Simulation summary

* amorphous SiO2 with 4.1 OH per nm², etch step (*O)2SiF2 + Cl2(g) → (*O)SiClF2 + *OCl (Cl2 breaking the Si-O back bond; once the site has reacted with 1 HF), at the Si that starts bonded to F at 1.57, F at 1.58, O at 1.61 and O at 1.61 Å, whose 1.61 Å bond breaks, 1.45 nm² cell: r²SCAN+rVV10 (remark: one patch of a glass that a learned potential made; one site of one small amorphous model; the surface is metastable, as it has a lower form) zero-point energy correction to the barrier relative to the adsorbed reactant -0.01 eV, change in zero-point energy from the separated reactants to the transition state 0.00 eV, ZPE correction to the reactant adsorption energy 0.01 eV, ZPE correction to the reaction energy (separated reactants → product) 0.00 eV